DFT results

Q: What does r2SCAN+rVV10 give for amorphous Hf64Al29Zr7 oxide (remark: a learned potential made the glass; this method failed its lab check; its conductivities tend to be low)?
A: The κ$_{AF}$ at 300 K is 0.872 W/(m·K) and the thermal diffusivity D at T = 300 K is 0.343 mm²/s.

Task: estimate the r2SCAN+rVV10 result for amorphous Hf67Ti25Ta8 oxide (remark: a learned potential made the glass; this method failed its lab check; its conductivities tend to be low).
Answer: κ$_{AF}$ at 300 K 0.859 W/(m·K) and thermal diffusivity D at T = 300 K 0.336 mm²/s

Q: What does r2SCAN+rVV10 give for melt-quenched amorphous HfTaYO<sub>x</sub> (Hf:Ta:Y = 55:34:11) (remark: a learned potential made the glass; this method failed its lab check; its conductivities tend to be low)?
A: The κ$_{AF}$ at 300 K is 0.811 W/(m·K) and the thermal diffusivity D at T = 300 K is 0.328 mm²/s.

Q: What does r2SCAN+rVV10 give for amorphous Si82N18 at 2.577 g/cm³ (remark: a learned potential made the glass; this method failed its lab check; its conductivities tend to be low)?
A: The κ$_{AF}$ at 300 K is 0.807 W/(m·K) and the thermal diffusivity D at T = 300 K is 0.437 mm²/s.